Computed values

According to WC, GaIn3K4S8 [#1] (remark: doubtful: it includes the strain energy of another functional's geometry) has an energy of mixing ΔE_mix (reference states: KInS2 and KGaS2, both in space group Pna21) of 2.041 meV per atom.